First-principles data

## SrLa2Ag2Al7 (C2/m), neutral La antisite on the Ag site, 36-atom cell
vdW-DF2 results
density of states within about 0.4 eV of the Fermi level: 0.464 states/eV per atom

## CaLaAsSe (R3m), neutral La antisite on the Ca site, 28-atom cell
DFT (r2SCAN) results
mean outward shift of the defect site's first shell of neighbours: 0.005 Å
largest shift of a host atom: 0.041 Å

## Cd3HgZnS5 (P1), neutral Cd monovacancy (site 3 of 3), 30-atom cell, from the pure elements
DFT (r2SCAN) results
defect formation energy: 4.36 eV

## Zr6Ru5Pd (Immm), (001) surface plane, 20.7 Å film
HISS results
theoretical band gap: 0.00 eV